Calculated properties

At the MACE-MPA-0 (machine-learned potential) level, BiK$_{2}$S$_{2}$SbTe$_{2}$ (No. 6) (1 + 1 superlattice) shows a Debye temperature derived from elastic moduli of 169.7 K.

At the PBEsol level, CsKBa2Sb2 (P-3m1) (1 + 1 superlattice) shows a Debye temperature derived from elastic moduli of 170.6 K.

At the PBEsol level, MoPdPt (No. 65) (1 + 1 superlattice) shows a Debye temperature derived from elastic moduli of 382.0 K.

According to PET-MAD-S 1.6 (machine-learned potential), Ag$_{2}$HfHgLi$_{2}$ (No. 8) (remark: doubtful: it relaxed to a cell whose proportions differ from the given one's by over 8%) has a Debye temperature derived from elastic moduli of 177.7 K.